[rev-vdW-DF2] trigonal ordered W0.5Mo0.5Te2 (space group P-3m1) (remark: doubtful): calculated energy band gap = 0.72 eV
[HSEsol] InBGaAl2P5 (space group R3m): calculated energy band gap = 0.88 eV
[HSEsol] orthorhombic HfZr2GeO8 (space group Amm2): calculated energy band gap = 4.18 eV
[GGA-PBE] monoclinic Ce2Pt2CdPb (space group Cm), +4.5% biaxial strain in the (001) plane, other dimensions held: calculated energy band gap = 0.00 eV
[GGA-PBE] orthorhombic Tl3NbS2Se2 (space group Fmm2), -3.6% biaxial strain in the (001) plane: calculated energy band gap = 1.23 eV
[HSE06+D3(BJ)] 2H-CuAlO2 (space group P63/mmc): calculated energy band gap = 3.33 eV
[HSE06@PBE] trigonal SiC (space group P3m1): calculated energy band gap = 1.49 eV [experimental value: SiC (3C): band gap = 2.3 eV (indirect; same value listed for 0 K and room temperature)]
[revTPSS] tetragonal PtHgPb4 (space group I422): calculated energy band gap = 0.00 eV
[vdW-DF2] rhombohedral Al4Ge (space group R-3m): calculated energy band gap = 0.30 eV
[PBE0@PBE] orthorhombic Mg2CdZnO4 (space group Imm2): calculated energy band gap = 2.77 eV
[GGA-PBEsol] monoclinic GeSi2O6 (space group C2/c): calculated energy band gap = 3.63 eV
[GW (G0W0 from PBE)] SiSn (space group F-43m): calculated energy band gap = 0.90 eV